| formula | system | theory | remark | result |
|---|---|---|---|---|
| amorphous indium gallium zinc oxide with an atomic ratio of In:Ga:Zn = 5:1:3 | O atom (neighbours Zn at 1.99 Å (which has 3 O), In at 2.13 Å (5 O), In at 2.25 Å (6 O), In at 2.41 Å (5 O); 2.51 Å from the defect) at an O vacancy (charge 0; the missing O was bonded to 2 In and 2 Zn; nearest metals Zn at 1.6 Å, Zn at 1.7 Å, In at 2.0 Å, In at 2.3 Å and Ga at 3.3 Å), broadening width 1 eV, energies corrected to reproduce the experimental peak in ZnO | r²SCAN with half a core hole | such values missed their lab check; a learned potential made the glass; the structure isn't a minimum in HSE06 | onset of the O K-edge absorption (where the cross-section reaches 0.25 Mb) 530.35 eV; centroid of the O K-edge absorption (over 528 to 548 eV) 538.16 eV; peak energy of the O K-edge absorption (1st of 2 peaks) 532.8 eV; peak energy of the O K-edge absorption (2nd of 2 peaks) 538.7 eV |
| amorphous indium gallium zinc oxide with an atomic ratio of In:Ga:Zn = 1:3:6 | O atom (neighbours Ga at 1.88 Å (which has 4 O), Zn at 2.06 Å (4 O), Zn at 2.09 Å (4 O), In at 2.17 Å (5 O); 2.38 Å from the defect) at an O vacancy (charge +2; the missing O was bonded to 1 Ga and 3 Zn; nearest metals Zn at 2.2 Å, Ga at 2.3 Å, Zn at 2.5 Å, Zn at 2.6 Å and Ga at 3.1 Å), broadening width 1 eV, energies corrected to reproduce the experimental peak in ZnO | r²SCAN with a full core hole | such values missed their lab check; a learned potential made the glass; includes a lasting rearrangement of the glass | onset of the O K-edge absorption (where the cross-section reaches 0.25 Mb) 532.32 eV; centroid of the O K-edge absorption (over 528 to 548 eV) 538.57 eV; peak energy of the O K-edge absorption (1st of 4 peaks) 533.8 eV; peak energy of the O K-edge absorption (2nd of 4 peaks) 537.5 eV; peak energy of the O K-edge absorption (3rd of 4 peaks) 541.4 eV; peak energy of the O K-edge absorption (4th of 4 peaks) 546.0 eV |
| amorphous Ga-Zn mixed oxide with a molar Ga-to-Zn ratio of 1:1 | O atom (neighbours Ga at 1.88 Å (which has 4 O), Zn at 1.94 Å (4 O), Zn at 1.95 Å (4 O), Ga at 2.32 Å (5 O)), defect-free, melt-quenched sample 5, broadened by 1 eV, energy scale aligned to the experimental peak of ZnO | LAK with a full core hole on r²SCAN geometries | such values missed their lab check; a learned potential made the glass | onset of the O K-edge absorption (where the cross-section reaches 0.25 Mb) 532.39 eV; centroid of the O K-edge absorption (over 528 to 548 eV) 538.80 eV; peak energy of the O K-edge absorption (1st of 4 peaks) 534.1 eV; peak energy of the O K-edge absorption (2nd of 4 peaks) 537.6 eV; peak energy of the O K-edge absorption (3rd of 4 peaks) 540.6 eV; peak energy of the O K-edge absorption (4th of 4 peaks) 543.0 eV |
| amorphous indium gallium zinc oxide with an atomic ratio of In:Ga:Zn = 3:2:1 | O atom (neighbours Ga at 1.88 Å (which has 6 O), Ga at 1.92 Å (5 O), Zn at 1.94 Å (4 O), Zn at 2.37 Å (5 O)), defect-free, melt-quenched sample 6, broadened by 1 eV, energy scale aligned to the experimental peak of ZnO | r²SCAN with a full core hole | such values missed their lab check; a learned potential made the glass | onset of the O K-edge absorption (where the cross-section reaches 0.25 Mb) 532.58 eV; centroid of the O K-edge absorption (over 528 to 548 eV) 538.90 eV; peak energy of the O K-edge absorption (1st of 3 peaks) 534.9 eV; peak energy of the O K-edge absorption (2nd of 3 peaks) 537.5 eV; peak energy of the O K-edge absorption (3rd of 3 peaks) 541.7 eV |
| amorphous InGaZnO4 (cooled at 270 K/ps) | O atom (neighbours Ga at 1.92 Å (which has 5 O), Zn at 1.94 Å (4 O), Zn at 2.08 Å (5 O), In at 2.36 Å (6 O)), defect-free, quenched sample 7, 1 eV broadening, energy scale calibrated to ZnO's measured peak | LAK with a full core hole on r²SCAN geometries | such values missed their lab check; a learned potential made the glass | onset of the O K-edge absorption (where the cross-section reaches 0.25 Mb) 532.12 eV; centroid of the O K-edge absorption (over 528 to 548 eV) 538.68 eV; peak energy of the O K-edge absorption (1st of 3 peaks) 533.9 eV; peak energy of the O K-edge absorption (2nd of 3 peaks) 539.4 eV; peak energy of the O K-edge absorption (3rd of 3 peaks) 542.1 eV |
| a-Ga2O3 | O atom (neighbours Ga at 1.83 Å (which has 4 O), Ga at 1.89 Å (5 O), Ga at 2.14 Å (5 O); 1.59 Å from the defect) at an O vacancy (charge +2; the missing O was bonded to 3 Ga; nearest metals Ga at 1.4 Å, Ga at 2.0 Å, Ga at 2.3 Å, Ga at 2.7 Å and Ga at 3.3 Å), broadening width 1 eV, energies corrected to reproduce the experimental peak in ZnO | r²SCAN with half a core hole | such values missed their lab check; a learned potential made the glass | onset of the O K-edge absorption (where the cross-section reaches 0.25 Mb) 532.14 eV; centroid of the O K-edge absorption (over 528 to 548 eV) 539.34 eV; peak energy of the O K-edge absorption (1st of 2 peaks) 533.7 eV; peak energy of the O K-edge absorption (2nd of 2 peaks) 539.1 eV |
| amorphous In-Ga mixed oxide with a molar In-to-Ga ratio of 1:5 | O atom (neighbours Ga at 1.94 Å (which has 3 O), Ga at 1.94 Å (5 O), In at 2.12 Å (6 O); 3.54 Å from the defect) at an O vacancy (charge 0; the missing O was bonded to 3 Ga; nearest metals Ga at 1.9 Å, Ga at 2.2 Å, Ga at 2.4 Å, Ga at 2.6 Å and Ga at 3.9 Å), broadening width 1 eV, energies corrected to reproduce the experimental peak in ZnO | LAK with a full core hole on r²SCAN geometries | such values missed their lab check; a learned potential made the glass | onset of the O K-edge absorption (where the cross-section reaches 0.25 Mb) 531.60 eV; centroid of the O K-edge absorption (over 528 to 548 eV) 538.63 eV; peak energy of the O K-edge absorption (1st of 3 peaks) 533.4 eV; peak energy of the O K-edge absorption (2nd of 3 peaks) 537.0 eV; peak energy of the O K-edge absorption (3rd of 3 peaks) 539.6 eV |
| amorphous Ga-Zn mixed oxide with a molar Ga-to-Zn ratio of 2:1 | O atom (neighbours Ga at 1.86 Å (which has 4 O), Ga at 1.90 Å (5 O), Ga at 2.04 Å (5 O); 3.81 Å from the defect) at an O vacancy (charge 0; the missing O was bonded to 3 Ga; nearest metals Ga at 1.4 Å, Ga at 1.6 Å, Ga at 2.3 Å, Zn at 3.2 Å and Ga at 3.3 Å), broadening width 1 eV, energies corrected to reproduce the experimental peak in ZnO | r²SCAN with a full core hole | such values missed their lab check; a learned potential made the glass | onset of the O K-edge absorption (where the cross-section reaches 0.25 Mb) 532.45 eV; centroid of the O K-edge absorption (over 528 to 548 eV) 538.73 eV; peak energy of the O K-edge absorption (1st of 3 peaks) 534.8 eV; peak energy of the O K-edge absorption (2nd of 3 peaks) 540.8 eV; peak energy of the O K-edge absorption (3rd of 3 peaks) 545.7 eV |
| amorphous Ga-Zn mixed oxide with a molar Ga-to-Zn ratio of 1:2 | O atom (neighbours Zn at 1.90 Å (which has 4 O), Zn at 1.93 Å (4 O), Zn at 1.98 Å (4 O), Zn at 2.08 Å (4 O)), quenched structure 7 without defects, reorganized into a lower-energy form, spectrum broadened by 1 eV, energy scale aligned using the measured ZnO peak | r²SCAN with a full core hole | such values missed their lab check; a learned potential made the glass | onset of the O K-edge absorption (where the cross-section reaches 0.25 Mb) 531.99 eV; centroid of the O K-edge absorption (over 528 to 548 eV) 538.88 eV; peak energy of the O K-edge absorption (1st of 4 peaks) 534.5 eV; peak energy of the O K-edge absorption (2nd of 4 peaks) 536.8 eV; peak energy of the O K-edge absorption (3rd of 4 peaks) 544.4 eV; peak energy of the O K-edge absorption (4th of 4 peaks) 547.0 eV |
| amorphous Ga-Zn mixed oxide with a molar Ga-to-Zn ratio of 1:5 | O atom (of a hydroxyl; neighbours Ga at 1.93 Å (which has 4 O), Zn at 2.07 Å (4 O), Zn at 2.31 Å (5 O); H at 0.969 Å; 0.97 Å from the defect) at interstitial H (charge +1; as a hydroxyl; nearest metals Ga at 2.5 Å, Zn at 2.6 Å, Zn at 2.9 Å, Zn at 2.9 Å and Zn at 3.0 Å), broadening width 1 eV, energies corrected to reproduce the experimental peak in ZnO | r²SCAN with a full core hole | such values missed their lab check; a learned potential made the glass | onset of the O K-edge absorption (where the cross-section reaches 0.25 Mb) 533.86 eV; centroid of the O K-edge absorption (over 528 to 548 eV) 539.40 eV; peak energy of the O K-edge absorption (1st of 2 peaks) 535.8 eV; peak energy of the O K-edge absorption (2nd of 2 peaks) 541.3 eV |
| amorphous In-Ga mixed oxide with a molar In-to-Ga ratio of 1:1 | O atom (of those within 4 Å) whose 1s level changes most at an O vacancy (charge 0) | r²SCAN with a full core hole | such values missed their lab check; a learned potential made the glass; some sites may ionize in a larger cell; some sites aren't minima in HSE06; some sites include a lasting rearrangement of the glass | onset of the O K-edge absorption (where the cross-section reaches 0.25 Mb, with 1 eV broadening, calibrated to ZnO's measured peak, mean over the 3 sites where it's bonded to 2 In and 2 Ga) 531.55 eV; onset of the O K-edge absorption (where the cross-section reaches 0.25 Mb, with 1 eV broadening, calibrated to ZnO's measured peak, mean over the 3 sites where it's bonded to 3 In) 531.36 eV; onset of the O K-edge absorption (where the cross-section reaches 0.25 Mb, with 1 eV broadening, calibrated to ZnO's measured peak, mean over the 3 sites where it's bonded to 3 In and 1 Ga) 531.58 eV; onset of the O K-edge absorption (where the cross-section reaches 0.25 Mb, with 1 eV broadening, calibrated to ZnO's measured peak, mean over the 5 sites where it's bonded to 1 In and 2 Ga) 532.14 eV; centroid of the O K-edge absorption (over 528 to 548 eV, with 1 eV broadening, calibrated to ZnO's measured peak, mean over 32 sites) 538.52 eV; centroid of the O K-edge absorption (over 528 to 548 eV, with 1 eV broadening, calibrated to ZnO's measured peak, lowest of 32 sites) 537.94 eV |
| amorphous indium gallium zinc oxide with an atomic ratio of In:Ga:Zn = 2:3:1 | O atom (of a hydroxyl; neighbours In at 2.19 Å (which has 6 O), In at 2.20 Å (6 O), In at 2.32 Å (5 O); H at 1.005 Å; 1.01 Å from the defect) at interstitial H (charge +1; as a hydroxyl; nearest metals Ga at 2.6 Å, Zn at 2.6 Å, In at 2.7 Å, In at 2.7 Å and In at 2.7 Å), broadening width 1 eV, energies corrected to reproduce the experimental peak in ZnO | r²SCAN with half a core hole | such values missed their lab check; a learned potential made the glass; the structure isn't a minimum in HSE06; includes a lasting rearrangement of the glass | onset of the O K-edge absorption (where the cross-section reaches 0.25 Mb) 533.08 eV; centroid of the O K-edge absorption (over 528 to 548 eV) 540.08 eV; peak energy of the O K-edge absorption (1st of 2 peaks) 534.5 eV; peak energy of the O K-edge absorption (2nd of 2 peaks) 541.6 eV |
| amorphous indium gallium zinc oxide with an atomic ratio of In:Ga:Zn = 1:4:1 | O atom (neighbours Ga at 1.81 Å (which has 4 O), Ga at 1.86 Å (5 O), In at 2.38 Å (6 O)), defect-free, melt-quenched sample 8, broadened by 1 eV, energy scale aligned to the experimental peak of ZnO | LAK with a full core hole on r²SCAN geometries | such values missed their lab check; a learned potential made the glass | onset of the O K-edge absorption (where the cross-section reaches 0.25 Mb) 532.25 eV; centroid of the O K-edge absorption (over 528 to 548 eV) 538.48 eV; peak energy of the O K-edge absorption (the only peak) 533.8 eV |
| amorphous Ga-Zn oxide (Ga:Zn = 5:1) | O atom (neighbours Ga at 1.89 Å (which has 4 O), Ga at 1.91 Å (4 O), Ga at 1.91 Å (4 O)), defect-free, quenched sample 4, 1 eV broadening, energy scale calibrated to ZnO's measured peak | r²SCAN with half a core hole | such values missed their lab check; a learned potential made the glass | onset of the O K-edge absorption (where the cross-section reaches 0.25 Mb) 533.47 eV; centroid of the O K-edge absorption (over 528 to 548 eV) 539.05 eV; peak energy of the O K-edge absorption (1st of 3 peaks) 535.0 eV; peak energy of the O K-edge absorption (2nd of 3 peaks) 537.9 eV; peak energy of the O K-edge absorption (3rd of 3 peaks) 545.4 eV |
| amorphous indium gallium zinc oxide with an atomic ratio of In:Ga:Zn = 1:2:1 | O atom (neighbours Ga at 1.82 Å (which has 4 O), In at 2.12 Å (6 O), In at 2.19 Å (5 O)), defect-free, melt-quenched sample 8, broadened by 1 eV, energy scale aligned to the experimental peak of ZnO | r²SCAN with a full core hole | such values missed their lab check; a learned potential made the glass | onset of the O K-edge absorption (where the cross-section reaches 0.25 Mb) 532.01 eV; centroid of the O K-edge absorption (over 528 to 548 eV) 538.47 eV; peak energy of the O K-edge absorption (1st of 2 peaks) 533.6 eV; peak energy of the O K-edge absorption (2nd of 2 peaks) 536.7 eV |
| amorphous In-Zn mixed oxide with a molar In-to-Zn ratio of 5:1 | O atom (neighbours Zn at 2.01 Å (which has 4 O), In at 2.09 Å (6 O), In at 2.13 Å (6 O), In at 2.35 Å (6 O)), defect-free, melt-quenched sample 1, broadened by 1 eV, energy scale aligned to the experimental peak of ZnO | LAK with a full core hole on r²SCAN geometries | such values missed their lab check; a learned potential made the glass | onset of the O K-edge absorption (where the cross-section reaches 0.25 Mb) 531.88 eV; centroid of the O K-edge absorption (over 528 to 548 eV) 538.08 eV; peak energy of the O K-edge absorption (1st of 2 peaks) 533.4 eV; peak energy of the O K-edge absorption (2nd of 2 peaks) 538.3 eV |
| amorphous In-Zn mixed oxide with a molar In-to-Zn ratio of 1:2 | O atom (neighbours Zn at 1.98 Å (which has 4 O), Zn at 2.10 Å (4 O), In at 2.11 Å (5 O), In at 2.15 Å (5 O)), defect-free, melt-quenched sample 6, broadened by 1 eV, energy scale aligned to the experimental peak of ZnO | r²SCAN with half a core hole | such values missed their lab check; a learned potential made the glass | onset of the O K-edge absorption (where the cross-section reaches 0.25 Mb) 531.61 eV; centroid of the O K-edge absorption (over 528 to 548 eV) 538.42 eV; peak energy of the O K-edge absorption (1st of 2 peaks) 534.5 eV; peak energy of the O K-edge absorption (2nd of 2 peaks) 538.3 eV |
| amorphous In-Ga mixed oxide with a molar In-to-Ga ratio of 1:2 | O atom (of those within 4 Å) whose 1s level changes most at an O vacancy (charge 0) | LAK with a full core hole on r²SCAN geometries | such values missed their lab check; a learned potential made the glass; some sites may ionize in a larger cell; some sites include a lasting rearrangement of the glass | onset of the O K-edge absorption (where the cross-section reaches 0.25 Mb, with 1 eV broadening, calibrated to ZnO's measured peak, mean over the 3 sites where it's bonded to 2 In and 2 Ga) 531.63 eV; onset of the O K-edge absorption (where the cross-section reaches 0.25 Mb, with 1 eV broadening, calibrated to ZnO's measured peak, mean over the 14 sites where it's bonded to 1 In and 2 Ga) 532.17 eV; centroid of the O K-edge absorption (over 528 to 548 eV, with 1 eV broadening, calibrated to ZnO's measured peak, mean over 33 sites) 538.63 eV; centroid of the O K-edge absorption (over 528 to 548 eV, with 1 eV broadening, calibrated to ZnO's measured peak, lowest of 33 sites) 538.12 eV; centroid of the O K-edge absorption (over 528 to 548 eV, with 1 eV broadening, calibrated to ZnO's measured peak, highest of 33 sites) 539.17 eV; scatter (1σ) of the centroid of the O K-edge absorption (over 33 sites) 0.30 eV |
| amorphous In-Ga-Zn oxide (In:Ga:Zn = 3:1:2) | hydroxyl's O at interstitial H (charge +1) | LAK with a full core hole on r²SCAN geometries | such values missed their lab check; a learned potential made the glass; some sites aren't minima in HSE06; some sites include a lasting rearrangement of the glass | onset of the O K-edge absorption (where the cross-section reaches 0.25 Mb, with 1 eV broadening, calibrated to ZnO's measured peak, mean over 29 sites) 533.48 eV; onset of the O K-edge absorption (where the cross-section reaches 0.25 Mb, with 1 eV broadening, calibrated to ZnO's measured peak, lowest of 29 sites) 532.79 eV; onset of the O K-edge absorption (where the cross-section reaches 0.25 Mb, with 1 eV broadening, calibrated to ZnO's measured peak, highest of 29 sites) 534.17 eV; scatter (1σ) of the onset of the O K-edge absorption (over 29 sites) 0.36 eV; onset of the O K-edge absorption (where the cross-section reaches 0.25 Mb, with 1 eV broadening, calibrated to ZnO's measured peak, mean over the 3 sites where it's bonded to 2 In) 533.33 eV; onset of the O K-edge absorption (where the cross-section reaches 0.25 Mb, with 1 eV broadening, calibrated to ZnO's measured peak, mean over the 9 sites where it's bonded to 2 In and 1 Zn) 533.43 eV |
| amorphous In-Ga-Zn oxide (In:Ga:Zn = 4:1:1) | O atom (neighbours Ga at 1.85 Å (which has 4 O), In at 2.02 Å (5 O), In at 2.09 Å (5 O)), defect-free, quenched sample 6, rearranged to a lower form, 1 eV broadening, energy scale calibrated to ZnO's measured peak | LAK with a full core hole on r²SCAN geometries | such values missed their lab check; a learned potential made the glass | onset of the O K-edge absorption (where the cross-section reaches 0.25 Mb) 531.86 eV; centroid of the O K-edge absorption (over 528 to 548 eV) 538.55 eV; peak energy of the O K-edge absorption (1st of 3 peaks) 534.4 eV; peak energy of the O K-edge absorption (2nd of 3 peaks) 537.2 eV; peak energy of the O K-edge absorption (3rd of 3 peaks) 545.6 eV |
| amorphous indium gallium zinc oxide with an atomic ratio of In:Ga:Zn = 2:1:3 | O atom (neighbours Ga at 1.87 Å (which has 5 O), Zn at 1.97 Å (4 O), In at 2.18 Å (6 O), In at 2.49 Å (6 O)), defect-free, melt-quenched sample 6, broadened by 1 eV, energy scale aligned to the experimental peak of ZnO | r²SCAN with half a core hole | such values missed their lab check; a learned potential made the glass | onset of the O K-edge absorption (where the cross-section reaches 0.25 Mb) 531.42 eV; centroid of the O K-edge absorption (over 528 to 548 eV) 539.31 eV; peak energy of the O K-edge absorption (1st of 4 peaks) 534.6 eV; peak energy of the O K-edge absorption (2nd of 4 peaks) 537.4 eV; peak energy of the O K-edge absorption (3rd of 4 peaks) 540.3 eV; peak energy of the O K-edge absorption (4th of 4 peaks) 543.7 eV |
| amorphous In-Zn mixed oxide with a molar In-to-Zn ratio of 1:1 | O atom (of a hydroxyl; neighbours In at 2.08 Å (which has 5 O), In at 2.32 Å (6 O), In at 2.39 Å (6 O); H at 1.013 Å; 1.01 Å from the defect) at interstitial H (charge +1; as a hydroxyl; nearest metals Zn at 2.5 Å, In at 2.6 Å, In at 2.6 Å, In at 2.7 Å and In at 3.1 Å), broadening width 1 eV, energies corrected to reproduce the experimental peak in ZnO | r²SCAN with a full core hole | such values missed their lab check; a learned potential made the glass; includes a lasting rearrangement of the glass | onset of the O K-edge absorption (where the cross-section reaches 0.25 Mb) 532.45 eV; centroid of the O K-edge absorption (over 528 to 548 eV) 539.63 eV; peak energy of the O K-edge absorption (1st of 3 peaks) 535.5 eV; peak energy of the O K-edge absorption (2nd of 3 peaks) 539.9 eV; peak energy of the O K-edge absorption (3rd of 3 peaks) 541.6 eV |